We ran PBEsol ΔSCF on r²SCAN+rVV10 geometries on a surface Rh atom (bonded to 9 Rh, and to O of the adsorbate; 0.1 Å above the adsorbate-free surface's top heavy atom) beside intact adsorbed AlMe2(OiPr) on pristine Rh(111) (θ = 1.01 nm⁻²) (remark: its lab check passed, but had no case like this; partly dissociated, with a bond stretched by over 18%; at best metastable, as a reacted form is lower) and found that its core-level Rh 3d5/2 binding energy (from the Fermi level, calibrated to one measured line) is 307.15 eV and its core-level Rh 3d5/2 binding-energy shift (relative to the substrate's own line) is -0.07 eV.